Simulation summary

orthorhombic O8SnZr3 in Immm, no. 71 | rigid-ion Morse (force field) | ΔE_mix vs. P42/mnm SnO2 and P42/mnm ZrO2: 2.310 meV per atom
orthorhombic O8Sn3Zr in Immm, no. 71 | rigid-ion Morse (force field) | ΔE_mix vs. P42/mnm SnO2 and P42/mnm ZrO2: 2.241 meV per atom